Within rev-vdW-DF2, the band of the O-H stretch of hydrogen-bonded OH bonded to Si (one mode per cell) at the reacting site after the step Hf-O-H* + Hf(NMe2)4 → Hf-O-Hf(NMe2)3* + HNMe2 (earlier: HfCl4 binds at O-H and loses Cl as HCl, then H2O replaces the grafted group's Cl with OH, releasing HCl (three times)) on alpha-cristobalite SiO2 (101) surface carrying 4.9 × 10¹⁴ single silanols/cm² (1.6 nm² cell) (remark: such values missed their lab check in r2SCAN+rVV10; the product may have lower forms) is found to have a harmonic normal-mode frequency of 1798 cm-1.
Within r²SCAN+rVV10, a gain peak (mostly the symmetric Ge-H stretch of GeH3 bonded to Si) in the infrared difference spectrum (after less before, reacting groups only, field normal to the surface, 20 cm-1 line width) of the step Ge2H6(g) → GeH3* + GeH3* (at the two atoms of one dimer (bare Si and bare Si)) on otherwise H-covered Si0.5Ge0.5(001)-2×1 (2.5 nm² cell) (remark: the product may have lower forms) is found to have a harmonic normal-mode frequency of 2120 cm-1.
Within HSE06 at r²SCAN's lattice, a defect pair of F at an interstitial site and S on the C site in 4H-silicon carbide (4H polytype, charge +1, Cs symmetry, local vibrational mode: the only one found about its light atoms, mostly of atoms other than the defect's F, in a phonon gap) (remark: its lab check passed, but had no case like this; further local modes may be missing) is found to have a mode frequency (harmonic) of 719 cm-1.
Within r2SCAN, a defect pair of H at an interstitial site and a missing O atom in cubic yttrium(III) oxide in Ia-3, #206 (charge -1, C1 symmetry, local vibrational mode: the 2nd highest of 3) is found to have a mode frequency (harmonic) of 1123 cm-1 and a harmonic wavenumber with deuterium substituted for the hydrogen atom of the defect of 807 cm-1.
Within HSE06 at r²SCAN's lattice, a defect pair of N on the As site and Be on the Ga site in cubic gallium(III) arsenide (charge -1, C3v symmetry, local vibrational mode: the 3rd highest of 4) is found to have a harmonic frequency calculated in the 64-atom host supercell with one k-point of 388 cm-1.
Within PBEsol, the band of the bend of OH bonded to Ga (the higher in wavenumber of 2 such; one mode per cell) at the reacting site before the step O-H* + TiCl4 → O-TiCl3* + HCl on a-InGaZnO4 with 6.9 surface OH sites per nm² (1.2 nm² cell) (remark: such values missed their lab check in r2SCAN+rVV10; one small patch, and a learned potential made the glass) is found to have a harmonic normal-mode frequency of 1018 cm-1.
The band of the antisymmetric N-H stretch of NH2 bonded to Hf and N (one mode per cell) at the reacting site after the step N-HfCl3* + N2H4 → N-HfCl2(NHNH2)* + HCl (earlier: HfCl4 binds at N-H and loses Cl as HCl) on β-Si3N4(0001) with NH2 and NH coverages of 6.0 and 6.0 nm⁻² (1.5 nm² cell) was studied in PBEsol (remark: such values missed their lab check in r2SCAN+rVV10; the product may have lower forms), where its harmonic normal-mode frequency equals 3401 cm-1.
Within r2SCAN, Sc on Hf's site next to interstitial H in HfO2 in Pca21 (charge -2, C1 symmetry, local vibrational mode: the 2nd highest of 3) is found to have a mode frequency (harmonic) of 1369 cm-1 and a harmonic wavenumber with deuterium substituted for the hydrogen atom of the defect of 985 cm-1.
The band of the bend of NH bonded to three Ga (2 modes per cell) at the reacting site after the step N-H* + SiMe3(NMe2) → N-SiMe3* + HNMe2 on (NH2 + H)/GaN(10-10) at full coverage (one NH2 atop each surface Ga, one H atop each surface N) (1.0 nm² cell) was studied in PBEsol (remark: another conformer than in r2SCAN+rVV10; the product may have lower forms), where its harmonic vibrational frequency (intensity-weighted average) equals 961 cm-1.
Within PBEsol at r²SCAN's lattice, a defect pair of a missing O atom and C on the O site in α-aluminium oxide (charge -1, C1 symmetry, local vibrational mode: the highest of 2) (remark: its lab check passed, but had no case like this) is found to have a mode frequency (harmonic) of 1037 cm-1.
Within rev-vdW-DF2, the band of the wag of CH2 bonded to two Mo and O (one mode per cell) at the reacting site after the step OMe* → H2C=O* + H* (earlier: OMe is adsorbed alone) on clean Mo(110) surface (1.1 nm² cell) (remark: such values missed their lab check in r2SCAN+rVV10; the product may have lower forms) is found to have a harmonic normal-mode frequency of 1140 cm-1.
Al on Hf's site next to Si on Hf's site in HfZrO4 in Pc (polar orthorhombic phase, Hf and Zr in alternate (001) planes, charge -1, C1 symmetry, local vibrational mode: the 2nd highest of 3, mainly a stretch of O-Si) was studied in PBEsol at r²SCAN's lattice (remark: its lab check passed, but had no case like this), where its mode frequency (harmonic) equals 859 cm-1.
Within PBEsol, the band of the umbrella of CH3 bonded to Si (2 modes per cell) at the reacting site after the step SiMe3* → SiMe2* + Me* (earlier: SiMe3(NMe2) dissociates at its bond to NMe2) on clean Al(111) surface (1.1 nm² cell) (remark: such values missed their lab check in r2SCAN+rVV10; the product may have lower forms) is found to have a harmonic vibrational frequency (intensity-weighted average) of 1180 cm-1.
Within r2SCAN, a defect pair of O on the S site and Cl on the S site in 2H-molybdenum(IV) sulfide in P6_3/mmc, #194 (2H polytype, at the measured lattice, charge +1, C3v symmetry, local vibrational mode: the highest of 3) is found to have a mode frequency (harmonic) of 530 cm-1 and a ¹⁸O-labelled mode wavenumber in the harmonic approximation (label replacing the ¹⁶O of the defect) of 507 cm-1.
The band of the antisymmetric N-C stretch of CH3 bonded to N (one mode per cell) at the reacting site after the step SiMe3(NMe2) → SiMe3* + NMe2* on bare Si(100), with buckled dimers (p(2×2)) (1.2 nm² cell) was studied in r²SCAN+rVV10 (remark: the product may have lower forms), where its harmonic normal-mode frequency equals 1186 cm-1 and its ω_harm (D in place of H) equals 1177 cm-1.
Within PBEsol, the band of the rock of CH3 bonded to C (the highest in wavenumber of 4 such; one mode per cell) at the reacting site after the step AlMe2(OiPr) → AlMe(OiPr)* + Me* on clean Ru(0001) surface (1.0 nm² cell) (remark: such values missed their lab check in r2SCAN+rVV10; the product may have lower forms) is found to have a harmonic normal-mode frequency of 1127 cm-1.